Si diffusion along the (11-23)[1-100] symmetric tilt grain boundary in hcp Ru by DFT (PBEsol) (remark: the same calculation in r2SCAN missed its lab check) -> diffusion activation energy along [1-100], including any defect formation 1.76 eV, diffusion activation energy along [11-2-2], including any defect formation 2.87 eV, change in diffusion activation energy from bulk to boundary (direction of lowest activation energy) -2.86 eV, segregation-corrected activation energy difference, Q_gb + E_seg − Q_bulk (easiest direction) -3.92 eV